First-principles data

A surface W atom (bonded to O and 10 W, and to O of the adsorbate; 1.2 Å below the adsorbate-free surface's top heavy atom) beside the adsorbed product of the step MeOH → OMe* + H* (MeOH dissociates at a bond to H) on W(110)-(2×1) with 0.5 ML of O in threefold hollow sites (areal coverage of 0.88 per square nanometer) was studied in r²SCAN ΔSCF on r²SCAN+rVV10 geometries (remark: its lab check passed, but had no case like this; the product may have lower forms), where its core-level W 4f7/2 binding energy (from the Fermi level, calibrated to one measured line) equals 31.73 eV, its core-level W 4f7/2 binding-energy shift (relative to the substrate's own line) equals 0.34 eV, its initial-state part of the W 4f7/2 shift (relative to the substrate's own line) equals 0.47 eV and its final-state (screening) part of the W 4f7/2 shift (relative to the substrate's own line) equals -0.13 eV.